Calculated properties

derived from HSE06, and from the study of doping limits (r²SCAN, against HSE06's band edges) run on Zn4PS2Br [Pmn21, no. 31] finished: Fermi energy range ΔEF between the two doping limits = 0.64 eV
r²SCAN run on Sc2NiGe6 [Cmmm, no. 65] finished: formation energy per atom = -0.4 eV per atom
r²SCAN run on (101) AgIn23Sb8S48 surface [Pm, no. 6] (remark: may be polar) finished: surface energy σ = 0.2 J/m^2
r²SCAN run on TiMoN2 [Pmm2], (001) surface finished: surface energy σ = 3.2 J/m^2
r²SCAN+U run on Li2HfVO4 [I-4m2, no. 119] finished: density ρ = 6.61 g/cm3, energy relative to competing phases = 15 meV atom⁻¹
r²SCAN+rVV10 run on (110) CaSiAs2 surface [I-42d, no. 122] finished: valence band maximum below the vacuum level = 4.3 eV
r²SCAN run on Be3(PO4)2 [Fdd2], (010) surface finished: valence band maximum below the vacuum level = 8.4 eV
r²SCAN run on U4Hf5P10 [C2/m, no. 12] finished: formation energy per atom = -1.3 eV per atom
HSE06+D3 run on GaSiAsS [R3m, no. 160] finished: formation energy per atom = -0.4 eV per atom
r²SCAN+rVV10 run on LaSbS3 [P21/c, no. 14] finished: average volume per atom = 26 Å³ per atom
r²SCAN run on Ca2AlPCl4 [P-3m1, no. 164] finished: magnetic moment = 0.0 μB/atom
r²SCAN run on (010) calcium strontium orthosilicate surface [P21/c, no. 14] finished: surface energy σ = 0.9 J/m^2